Calculated properties

The reaction O-H* + Mo(NMe2)4 → O-Mo(NMe2)3* + HNMe2 (Mo(NMe2)4 = tetrakis(dimethylamido)molybdenum) on wz-CoO(0001) with 5.7 bridging OH nm⁻², as a model of the native oxide on cobalt (surface cell area 1.40 nm², p = 10 Pa) was studied in transition-state theory on rev-vdW-DF2//r2SCAN+rVV10 (remark: this method missed its lab check on sticking probabilities; a spin crossing wasn't calculated; this method nearly closes the oxide's gap), where its base-10 logarithm of the reverse rate coefficient in s⁻¹ at 250 °C equals 4.7 and its base-10 logarithm of the reactive sticking coefficient, 250 °C equals 0.0.
The reaction Hf(NMe2)4 → Hf(NMe2)3* + NMe2* (Hf(NMe2)4 = tetrakis(dimethylamido)hafnium) at a full inhibitor layer of methoxytrimethylsilane (bound by SiMe3(OMe) → SiC4H11O* + ½ H2; 2.7 per nm²) on W(110) (clean surface) (supercell area of 1.48 nm²) was studied in optB88-vdW//r2SCAN+rVV10 (remark: not checked against measurements; the inhibitors move aside, over an unknown barrier), where its apparent barrier (transition state vs. separated reactants) equals 1.55 eV, its ΔE‡ (from the adsorbed state) equals 2.35 eV, its ETS(inhibited) − ETS(uninhibited), each at its best site equals 4.52 eV and its adsorbed-product state energy with respect to the isolated reactants equals 0.25 eV.
The reaction Si3H8(g) → SiH(SiH3)2* + H* (dissociative adsorption) at the two atoms of the upper terrace's last dimer (bare Si and bare Si) on clean Si(001)-2×1 with rebonded SB steps (4.73 nm² cell) was studied in transition-state theory on r2SCAN+rVV10 (remark: this method missed its lab check on barriers; the steps were kept buckled, though a level form with spins is lower in some methods), where its log10 of the rate constant in s⁻¹ from the adsorbed state at 800 °C equals 10.2 and its log10 of the rate constant in s⁻¹ from the adsorbed state at 1000 °C equals 10.6.
The point defect Cl_i in Ta2N [P-31m, #162] (additional low-energy Cl_i geometry, neighbours Ta ×6 and N ×8, nearest pristine-lattice Ta site at 2.16 Å) was studied in r²SCAN, where its lowest of the three local vibrational mode energies of Cl (host atoms fixed) equals 38 meV, its Cl LVM energy (middle of 3 modes, fixed host) equals 38 meV and its energy of the highest of the three local vibrational modes of Cl in a frozen host lattice equals 48 meV.
initially clean bixbyite In2O3(111) with 5.1 O atoms per nm² each replaced by 2 Cl (cell area 1.78 nm²) was studied in rev-vdW-DF2//r2SCAN+rVV10 (remark: a rebuilt layer, which a real surface needn't reach), where its shift of the vacuum level from the unmodified surface, relative to the potential deep in the slab equals 1.56 eV.
The reaction MoOF4 → MoOF3* + F* at a full inhibitor layer of acetylacetone (enol) (bound by Hacac → C5H7O2* + ½ H2; 3.4 per nm²), less one molecule per cell, on pristine (100) surface of TiN (supercell area of 1.78 nm²) was studied in r2SCAN+rVV10 (remark: not checked against measurements; its electronic state is in doubt), where its apparent barrier (transition state vs. separated reactants) equals -3.55 eV, its ETS(inhibited) − ETS(uninhibited), each at its best site equals 0.50 eV and its adsorbed-product state energy with respect to the isolated reactants equals -5.45 eV.
CHF3/Ti(0001), clean surface (molecular adsorption, coverage 0.84 nm⁻²) was studied in r2SCAN+rVV10 (remark: the slab's magnetism is unchecked; the slab's magnetism is probably much exaggerated), where its substrate deformation energy E_def,sub equals 0.03 eV, its adsorbate distortion energy equals 0.02 eV, its interaction energy between the distorted adsorbate and distorted surface equals -0.25 eV, its nonlocal dispersion component of E_ads equals -0.15 eV, its change in zero-point vibrational energy on adsorption equals 0.01 eV and its harmonic wavenumber of the highest-frequency adsorbate mode equals 3082 cm^-1.
F_O in amorphous In-Ga-Zn-O (In:Ga:Zn = 1:4:1) (for EF at the conduction band minimum and ½F2 and ½O2 reservoirs, at the oxygen site formerly bound to gallium at 1.90, 1.90 and 1.92 Å) was studied in HSE06 (relaxed in HSE06) (remark: a learned potential made the glass; not checked against measurements; one site in one model; may include the glass's own relaxation; includes a lasting rearrangement of the glass), where its energy of formation for charge state -1 equals 0.35 eV.